Computed values

Crystal & System & Method & Remark & log10(reaction probability per collision from the gas) at 300 °C, site blocking by the layer ignored \\
\hline
the reaction MoO2Cl2* → MoO2Cl* + Cl* on Mo(321) precovered with 7.2 CH3 per nm² & 1.11 nm² cell & harmonic transition-state theory on optB88-vdW//rev-vdW-DF2 & the same calculation in rev-vdW-DF2 missed its lab check on clean surfaces' barriers; the barrier may be too high, as the path starts above the reactants' lowest state; the layer rearranges into a higher form than its reference, and a lower one may exist; the search may have missed a lower arrangement of the layer; no saddle was found on the path; may be too fast, as any rise to the separated fragments isn't counted & 0.0 \\